First-principles data

Q: What does r²SCAN give for MgSc2Ta3N6 (space group C2/m)?
A: The absorption cross section per particle volume (C_abs/V) for a small sphere immersed in water, 400 to 700 nm is 32 μm²/μm³ and the absorption cross section per particle volume (C_abs/V) for a small sphere immersed in water, 700 to 1350 nm is 4.7 μm²/μm³.

Task: estimate the r²SCAN result for ordered Zr0.25Ti0.75Sb (space group R3, no. 146).
Answer: interband imaginary permittivity ε″ at 3 eV 16 and interband imaginary permittivity ε″ at 5 eV 14

Q: What does r2SCAN+U give for SrLaMnTiO6 (space group Pc, no. 7)?
A: The TN is 14 K, the TMF is 24 K, the θCW is -9.8 K and the magnon bandwidth W is 5.3 meV.

Task: estimate the r²SCAN result for MgCrB4 (space group I-4m2, no. 119).
Answer: C11 435 GPa, C12 66.3 GPa, C13 60.2 GPa, C33 549 GPa, C44 206 GPa and C66 168 GPa

Q: What does r²SCAN give for ordered Hf0.5Zr0.5Pd (space group Amm2, no. 38)?
A: The R(450 nm) is 45 %, the R(550 nm) is 51 %, the R(633 nm) is 56 % and the R(650 nm) is 56 %.

Task: estimate the r²SCAN result for Sc6MnSb2 (space group P-62m, no. 189).
Answer: interband imaginary permittivity ε″ at 3 eV 9.5 and interband imaginary permittivity ε″ at 5 eV 7.6

Task: estimate the r²SCAN result for Y2Ir5InSi2 (space group P4/mbm).
Answer: mean imaginary part of the interband dielectric function from 800 to 2500 nm 29

In the lab, Mn2SiO4 (Pnma) shows a Néel temperature of 50 K (orthorhombic) and a Curie-Weiss temperature of -163 K (orthorhombic).
Task: estimate the r2SCAN+U result for manganese orthosilicate (space group Pnma, no. 62).
Answer: TN 47 K, TMF 76 K and θCW -117 K